crystal; symmetry; case; theory; d(F–Si) at the defect (64-atom host supercell, 1 k-point) [Å]
diamond cubic Si; Fd-3m; Se on Si's site next to interstitial F, charge +1, C1 symmetry; PBEsol at r2SCAN's lattice; 1.637